Calculated properties

- reaction AlH(CH3)2* → AlH(CH3)* + CH3* on Al/Ni-terminated NiAl(110) precovered with 3.0 (EtCp) per nm², periodic surface cell of 1.64 square nanometres: r²SCAN+rVV10//rev-vdW-DF2 (remark: this method puts whole depositions too far uphill; an adsorbed state may be short-lived) reaction energy relative to isolated adsorbed species, without coadsorbate interactions 0.22 eV